Calculations on hcp Sn with HSE06 (remark: doubtful: it includes the strain energy of another functional's geometry) yield an energy relative to the diamond structure of 159.4 meV/atom.